Crystal & Theory & Remark & Result \\
\hline
YCuS2(001) (Pnma)/Si(111) (Fd-3m) interface & r2SCAN+rVV10 with HSE06 band edges & - & VBM of YCuS2 relative to Si -0.813 eV; CBM of YCuS2 relative to Si 0.722 eV \\
film of YNiBi(100) (F-43m) on MgO(100) (Fm-3m) & r2SCAN+rVV10 & - & work of interfacial separation 0.846 J m⁻²; minimum atom–atom distance between film and substrate 1.95 Å; interface dipole potential 1.30 eV \\
film of Pt(100) (Fm-3m) on RuTe2(100) (Pa-3) & r2SCAN+rVV10 & this method failed a lab check: work of separation & work of interfacial separation 2.55 J m⁻² \\
Fm-3m Rh2P(111) on C2/c GdNbO4(110), fit 3 & r2SCAN+rVV10 & - & minimum atom–atom distance between film and substrate 2.17 Å; interface dipole potential 1.39 eV \\